formula; space group; method; result
manganese iron chromium oxide Mn₃FeCr₈O₁₆; Cm; r²SCAN+U; "other spins edge below the valence band top 0.73 eV; other spins edge above the conduction band bottom 0.15 eV"
NaNi₂AtO₆; R3; r²SCAN+U; sizes of spin moments (with spin-orbit coupling, Ni) 1.67 μB
CoNiZnAl; P4mm; r2SCAN; "colour CIELAB (L*) 78; colour CIELAB (a*) 2; colour CIELAB (b*) 7; colour CIELAB (C*) 7"
barium rhodium gallium phosphide BaRh₂GaP; I4mm; r2SCAN; "reflectance (450 nm) 40 %; reflectance (550 nm) 45 %; reflectance (633 nm) 50 %; reflectance (650 nm) 52 %"
C₁₃H₁₇ClN₂O₃S; P1̄; HSE06; calculated band gap 3.11 eV
intermetallic Zr₃Ga₇; C2/m; r2SCAN; "mean Bader charge (Zr) 1.23 e; mean Bader charge (Ga) -0.53 e"
PbZrGeO₅; C2/c; r2SCAN; "energy above hull 21 meV/atom; cohesive energy 5.74 eV/atom; density 6.50 g/cm³; formation energy with spin-orbit coupling -2.369 eV/atom"
Bi2CoPtO8; Cmmm; r²SCAN+U; formation energy -0.98 eV/atom
intermetallic Sr₂MgPt₂Al; Ibam; r2SCAN; "shear modulus 20.1 GPa; Young's modulus 53.5 GPa; Poisson ratio 0.33; density 7.10 g/cm³; hydrostatic bulk modulus 51.2 GPa; universal anisotropy index 1.2"
intermetallic Gd₂CoGa₈; P4/mmm; r2SCAN; resistivity times mean free path along worst axis 36.3 ×10⁻¹⁶ Ω m²
C₁₀H₁₀Cl₅FeN₂; Ama2; r²SCAN+rVV10; "mean Bader basin volume (N) 12.9 Å³; mean Bader basin volume (H) 4.5 Å³; mean Bader basin volume (Fe) 10.4 Å³; mean Bader basin volume (C) 10.2 Å³; mean Bader basin volume (Cl) 31.7 Å³"
KNaAsSe3; Cmcm; r²SCAN+rVV10; "interband ε2 (0.5 eV) 0.00; interband ε2 (0.75 eV) 0.09; interband ε2 (1 eV) 0.63; interband ε2 (1.25 eV) 0.63; interband ε2 (1.5 eV) 0.53; interband ε2 (2 eV) 1.1"
intermetallic VMnFe₂; F4̄3m; r2SCAN; "permittivity at 633 nm (ε1) 6.1; permittivity at 633 nm (ε2) 29"
intermetallic PtPb₃Bi; P4₂/mnm; r²SCAN+rVV10; states at Fermi level with spin-orbit coupling 0.43 per eV per atom
Co2RhCl8; C2/m; r²SCAN+U+rVV10; "nearest neighbours (Rh–Cl) 2.31 Å; nearest neighbours (Co–Cl) 2.36 Å"
TlCd2PaO6; R3; r²SCAN shifted to the HSE06 gap; "refractive index at 589 nm (across c) 2.22; refractive index at 589 nm (along c) 2.18"